Simulation summary

## reaction [CH3][N]1[SiH]2[N]([CH3])[C]12[CH3]* → [CH3][N]1[Si]2[N]([CH3])[C]12[CH3]* + H* on Co(0001)
r2SCAN+rVV10//rev-vdW-DF2 results
remark: not checked against measurements
surface reaction energy ΔE, each adsorbate in its own cell: -0.23 eV

## SiH2I2* dissociation into SiHI2* and H* on Si-terminated NbSi2(10-12) with 5.2 preadsorbed I atoms per nm², 1.53 nm² surface supercell
RPBE//rev-vdW-DF2 results
remark: not checked against measurements; the surface itself rearranges
surface reaction energy ΔE, each adsorbate in its own cell: 0.08 eV

## SiHCl3* → SiHCl2* + Cl* on the Si-terminated TaSi2(10-12) surface with 7.9 CH3/nm² preadsorbed, 1.53 nm² surface supercell
optB88-vdW//rev-vdW-DF2 results
remark: not checked against measurements; the surface itself rearranges; the layer rearranges into a higher form than its reference, and a lower one may exist; an adsorbed state may be short-lived; the layer has a lower arrangement that the search missed
surface reaction energy ΔE, each adsorbate in its own cell: -0.18 eV

## elementary step CCCH(O)O* + * → HCOO* + C2* on Ir(100)
r2SCAN+rVV10//rev-vdW-DF2 results
remark: not checked against measurements
surface reaction energy ΔE, each adsorbate in its own cell: -0.69 eV

## the reaction Hf(CH3O)(MeCp)2(NH2)* → Hf(CH3OH)(MeCp)2(NH)* on Hf/N-terminated HfN(100)
optB88-vdW//rev-vdW-DF2 results
remark: this method puts whole depositions too far uphill; a pose with a barely broken bond is lower
surface reaction energy ΔE, each adsorbate in its own cell: 2.05 eV

## surface reaction CH3C(CH2)NCH2_ads → CH3C(CH2)NCH_ads + H_ads on NiSi(010) terminated by both Ni and Si atoms (axis convention b < a < c)
optB88-vdW//rev-vdW-DF2 results
remark: not checked against measurements
surface reaction energy ΔE, each adsorbate in its own cell: 0.59 eV

## reaction Hf(MeCp)* → Hf(cyclo[C(CH2)CHCHCHCH])* + H* on Si-terminated HfSi(210) (axes b < c < a)
optB88-vdW//rev-vdW-DF2 results
remark: this method puts whole depositions too far uphill
surface reaction energy ΔE, each adsorbate in its own cell: 0.08 eV

## loss of one Cl atom from adsorbed RhCl(PF3) to the Rh(100) surface, leaving Rh(PF3)* and Cl*
r2SCAN+rVV10//rev-vdW-DF2 results
remark: this method puts whole depositions too far uphill; a ligand is bound by another atom than usual
surface reaction energy ΔE, each adsorbate in its own cell: -0.42 eV

## CHCHCHCHCH(ads) → CHCHCHCHC(ads) + H(ads) on RuAl(110) with mixed Al/Ru termination
optB88-vdW//rev-vdW-DF2 results
remark: not checked against measurements
surface reaction energy ΔE, each adsorbate in its own cell: -0.59 eV

## Si3H8(ads) → SiH3SiHSiH3(ads) + H(ads) on Si-terminated tetragonal MoSi2(112), C6H6-precovered at 1.8 nm⁻², 1.65 nm² surface supercell
rev-vdW-DF2 results
remark: not checked against measurements; an adsorbed state may be short-lived
surface reaction energy ΔE, each adsorbate in its own cell: -0.79 eV

## AlOF (amorphous), ligand transfer F* + Ga(CH3)3 → CH3* + GaF(CH3)2, which hands CH3 to a top Al atom (originally bonded to 4 F and 2 O), surface unit cell of 1.39 nm²
RPBE//r2SCAN+rVV10 results
remark: not checked against measurements; one site of one small amorphous model; the ligand ends on another atom; the starting site has a lower form
ΔEr from isolated reactants to desorbed products: 0.89 eV
reaction energy of the product desorption step: -0.11 eV

## unpassivated GaP(110) surface, etch step (*P)2(*PF)GaF → the surface without it + GaF(g) (GaF leaving; once the site has reacted with 1 F2), surface unit cell of 1.25 nm²
RPBE//r2SCAN+rVV10 results
remark: not checked against measurements; it's only for a move to another site
reaction energy excluding product desorption: 1.39 eV

## CO2(ads) → CO(ads) + O(ads) on Al/Cu-terminated θ-CuAl2(101)
RPBE//rev-vdW-DF2 results
remark: not checked against measurements
surface reaction energy ΔE, each adsorbate in its own cell: -0.48 eV

## reaction ZrCpCl3* + SiH3* → ZrCpCl2* + SiH3Cl* on Si-terminated ZrSi2(021) (axes c < a < b)
RPBE//rev-vdW-DF2 results
remark: this method puts whole depositions too far uphill
surface reaction energy ΔE, each adsorbate in its own cell: 0.44 eV

## CH2CH2NH2(ads) → CHCH2NH2(ads) + H(ads) on CoSi2(110) with mixed Co/Si termination
RPBE//rev-vdW-DF2 results
remark: not checked against measurements
surface reaction energy ΔE, each adsorbate in its own cell: 0.31 eV

## elementary step Al(CH3)2F* → Al(CH3)F* + CH3* on the Al-terminated D0₂₃-ZrAl3(110) slab
rev-vdW-DF2 results
remark: this method puts whole depositions too far uphill
surface reaction energy ΔE, each adsorbate in its own cell: -0.02 eV

## Mo(CO)2(ads) → Mo(CO)(ads) + CO(ads) on Mo5Si3(110) with Si termination
optB88-vdW//rev-vdW-DF2 results
remark: this method puts whole depositions too far uphill
surface reaction energy ΔE, each adsorbate in its own cell: 0.03 eV

## La2Si2O7 in the amorphous state, reaction La-O + H2S → La-SH + H-O of one molecule with one La-O bond, single typical site, bond length 2.51 Å, first shell of target La: 8 O, of leaving O: 1 Si and 3 La, angles to the bond at O: 103°, 106°, 118°
r2SCAN on r2SCAN+rVV10 geometries results
remark: the same calculation in r2SCAN+rVV10 missed its lab check on reaction energies; a learned potential made the glass; other bonds change too; the search is unsure in glasses with a metal; the molecule splits at another bond first; the attacked bond doesn't fully break; counted from a lower form of the glass
reaction energy relative to the gas-phase molecule and the pristine glass (negative = exothermic): 1.13 eV

## dissociation of Ta(CH3)Cl2* into Ta(CH3)Cl* and Cl* on N-terminated ε-TaN(10-11)
RPBE//rev-vdW-DF2 results
remark: this method puts whole depositions too far uphill
surface reaction energy ΔE, each adsorbate in its own cell: -0.56 eV

## the reaction SiH3Br* → SiH2Br* + H* on Si/Ti-terminated C54-TiSi2(131) (axes a < b < c)
rev-vdW-DF2 results
remark: not checked against measurements
surface reaction energy ΔE, each adsorbate in its own cell: -0.33 eV

## adsorbate-free bixbyite In2O3(111), etch step *OH + *OH → *O + H2O(g) (H2O forming from OH and a neighbouring OH; once the site has reacted with 2 HBr), 1.78 nm² supercell
HSE06-D3(BJ)//r2SCAN+rVV10 results
remark: not checked against measurements; other bonds change too; the initial surface may have a lower form
reaction energy (to the separated products, at the best site found): 2.14 eV

## otherwise bare Si(001)-2×1 surface with rebonded SB-type steps, reaction CH3* + H* → CH4(g) (recombinative desorption) at two neighbouring rebonded atoms at a step's foot (Ge-CH3 and Ge-H), surface cell area 4.73 nm²
HSE06-D3(BJ)//r2SCAN+rVV10 results
remark: not checked against measurements; a structure isn't fully relaxed; other bonds change too; the steps were kept buckled, though a level form with spins is lower in some methods
energy of reaction to the separated products: 1.09 eV
E_des (product): 0.01 eV

## NH3* → NH2* + H* on Mo(321) already carrying 2.7 × 10¹⁴ CH2CHCH2/cm², 1.11 nm² surface supercell
rev-vdW-DF2 results
remark: not checked against measurements
surface reaction energy ΔE, each adsorbate in its own cell: -1.28 eV

## As2Se3 in the amorphous state, reaction Se-Se + HCl → Se-Cl + H-Se of one molecule with one Se-Se bond, at one 2.35 Å bond picked for a low transition state and for a low product, with the attacked Se bonded to 1 Se and 1 As, and the leaving Se to 1 Se and 1 As at an angle of 92° to the bond
r2SCAN+rVV10 results
remark: this method missed its lab check on reaction energies; a learned potential made the glass
reaction energy relative to the gas-phase molecule and the pristine glass (negative = exothermic): 0.26 eV